First-principles data

Task: estimate the r²SCAN result for V on Ta's site in Ta4N5 (space group I4/m) (rich limits set by the pure elements or spontaneous vacancies, ignoring other compounds) (remark: not checked against measurements).
Answer: solution energy (Ta-rich, V from bulk V) -0.09 eV and solution energy (N-rich, V from bulk V) -2.05 eV

Q: What does PBEsol on rescaled r2SCAN geometries give for nitrogen in an interstitial position in Ti2AlC (space group P6_3/mmc) (most stable site, N next to 3 Al and 2 Ti, N taken from N2 gas) (remark: not checked against measurements)?
A: The solution energy (without zero-point energy) is -1.42 eV and the solution energy (with zero-point energy from r2SCAN) is -1.40 eV.

Task: estimate the HSE06 on r2SCAN geometries result for an extra Co atom in amorphous ZrO2 (charge +3, Fermi level at mid-gap, mean over cells' lowest sites) (remark: not checked against measurements; a learned potential made the glass).
Answer: solution energy (against a free Co atom) -3.65 eV

Q: What does PBEsol on r2SCAN geometries give for Ca on Si's site in Ni2Si (space group Pnma) (remark: not checked against measurements)?
A: The solution energy (against bulk Ca and bulk Si) is 2.93 eV.

Q: What does r2SCAN+rVV10 on r2SCAN geometries give for a single interstitial Au atom in a-Si2N2O (charge 0, mean over cells' lowest sites) (remark: not checked against measurements; a learned potential made the glass; charge or spin leaves the guest in some cells)?
A: The solution energy (against bulk Au) is 2.33 eV and the solution energy (against a free Au atom) is -1.49 eV.

Task: estimate the optB86b-vdW on r2SCAN geometries result for a beryllium dopant on a carbon site in molybdenum hemicarbide (space group Pbcn) (rich limits set by the pure elements or spontaneous vacancies, ignoring other compounds) (remark: not checked against measurements).
Answer: solution energy (Mo-rich, Be from bulk Be) 1.45 eV and solution energy (C-rich, Be from bulk Be) 2.01 eV

Task: estimate the r²SCAN result for a silver dopant on a hafnium site in hafnium diboride (space group P6/mmm) (rich limits set by the pure elements or spontaneous vacancies, ignoring other compounds) (remark: not checked against measurements; may not be converged with the cell's size).
Answer: solution energy (Hf-rich, Ag from bulk Ag) 6.08 eV and solution energy (B-rich, Ag from bulk Ag) 2.87 eV

Task: estimate the PBEsol on r2SCAN geometries result for a bismuth dopant on a nickel site in Ni2Al3 (space group P-3m1) (rich limits set by the pure elements or spontaneous vacancies, ignoring other compounds) (remark: not checked against measurements).
Answer: solution energy (Ni-rich, Bi from bulk Bi) 4.51 eV and solution energy (Al-rich, Bi from bulk Bi) 2.95 eV

Task: estimate the RPBE on r2SCAN geometries result for an aluminum dopant on a zirconium site in zirconium disilicide (space group Cmcm) (rich limits set by the pure elements or spontaneous vacancies, ignoring other compounds) (remark: not checked against measurements).
Answer: solution energy (Zr-rich, Al from bulk Al) 3.48 eV and solution energy (Si-rich, Al from bulk Al) 1.82 eV

Q: What does r²SCAN give for Ta on Ti's site in TiAlN2 (space group I41/amd) (an ordered alloy) (remark: not checked against measurements)?
A: The solution energy (against bulk Ta and bulk Ti) is 1.85 eV.

Q: What does r²SCAN give for Be on Nb's site in NbSi2 (space group P6222) (remark: not checked against measurements)?
A: The solution energy (against bulk Be and bulk Nb) is 3.97 eV.

Q: What does r²SCAN give for a single interstitial Ni atom in a-ZrSiO4 (charge +3, Fermi level at mid-gap, mean over cells' lowest sites) (remark: not checked against measurements; a learned potential made the glass; charge or spin leaves the guest in some cells; an electronic state is unsure)?
A: The solution energy (against bulk Ni) is 2.49 eV and the solution energy (against a free Ni atom) is -2.10 eV.

Q: What does PBEsol on rescaled r2SCAN geometries give for F bound to the Si vacancy in tungsten silicide (space group I4/mmm) (F next to 1 W and 4 Si, including the vacancy's formation, F taken from F2 gas, removed Si referred to the pure element) (remark: not checked against measurements; vacancy energies converge slowly with the cell's size in this crystal)?
A: The solution energy (without zero-point energy) is 0.86 eV and the solution energy (with zero-point energy from r2SCAN) is 0.87 eV.

Q: What does optB86b-vdW on r2SCAN geometries give for manganese in an interstitial position in tantalum diboride (space group P6/mmm) (remark: not checked against measurements; it pushes an atom of B off its site)?
A: The solution energy (against bulk Mn) is 5.00 eV.

Q: What does PBEsol on r2SCAN geometries give for a palladium dopant on a titanium site in titanium disilicide (space group Cmcm) (rich limits set by the pure elements or spontaneous vacancies, ignoring other compounds) (remark: not checked against measurements)?
A: The solution energy (Ti-rich, Pd from bulk Pd) is 2.61 eV and the solution energy (Si-rich, Pd from bulk Pd) is 0.59 eV.

Q: What does PBEsol on r2SCAN geometries give for Nb on Mo's site in MoN (space group Pnma) (rich limits set by the pure elements or spontaneous vacancies, ignoring other compounds) (remark: not checked against measurements; the perfect host can distort, which makes this less sure)?
A: The solution energy (Mo-rich, Nb from bulk Nb) is -1.14 eV and the solution energy (N-rich, Nb from bulk Nb) is -2.21 eV.

Task: estimate the DD-PBE0 on r2SCAN geometries result for a single interstitial Zr atom in a-Si3N4 (charge +2, Fermi level at mid-gap, mean over cells' lowest sites) (remark: not checked against measurements; a learned potential made the glass; the guest binds to a flaw of the glass in some cells).
Answer: solution energy (against a free Zr atom) -5.74 eV

Task: estimate the RPBE on rescaled r2SCAN geometries result for fluorine in an interstitial position in gold (space group Fm-3m) (most stable site, F next to 4 Au, F taken from F2 gas) (remark: not checked against measurements).
Answer: solution energy (without zero-point energy) 0.19 eV and solution energy (with zero-point energy from r2SCAN) 0.21 eV

Task: estimate the RPBE on r2SCAN geometries result for a platinum dopant on a silicon site in trimolybdenum silicide (space group Pm-3n) (rich limits set by the pure elements or spontaneous vacancies, ignoring other compounds) (remark: not checked against measurements).
Answer: solution energy (Mo-rich, Pt from bulk Pt) -0.44 eV and solution energy (Si-rich, Pt from bulk Pt) 0.78 eV

Task: estimate the PBEsol on rescaled r2SCAN geometries result for helium in an interstitial position in rhodium aluminide (space group Pm-3m) (most stable site, He taken from He gas) (remark: not checked against measurements).
Answer: solution energy (without zero-point energy) 5.35 eV and solution energy (with zero-point energy from r2SCAN) 5.48 eV

Q: What does r²SCAN give for one Sn interstitial in porous carbon-doped oxide (SiCOH) with a methyl-to-Si ratio of 2/3 (charge +2, Fermi level at mid-gap, mean over cells' lowest sites) (remark: not checked against measurements; the glass is a bond-switching model)?
A: The solution energy (against bulk Sn) is 4.03 eV and the solution energy (against a free Sn atom) is 0.90 eV.

Task: estimate the r2SCAN on r2SCAN+rVV10 geometries result for one NH3 molecule in amorphous SiO_x (x = 1.75) in a supercell of composition Si40O70 (at one cell's lowest site, centred 2.49 Å from the nearest atom of the undisturbed glass, closest contact H to O 2.21 Å) (remark: not checked against measurements; the glass is a bond-switching model).
Answer: solution energy (from the free gas, negative if bound) -0.44 eV

Task: estimate the r²SCAN result for Ir on B's site in NbB2 (space group P6/mmm) (remark: not checked against measurements; the ideal crystal is unstable in this method).
Answer: solution energy (against bulk Ir and bulk B) 2.06 eV

Q: What does r²SCAN give for a zirconium dopant on an iridium site in iridium monosilicide (space group Pnma) (remark: not checked against measurements; may not be converged with the cell's size)?
A: The solution energy (against bulk Zr and bulk Ir) is 0.54 eV.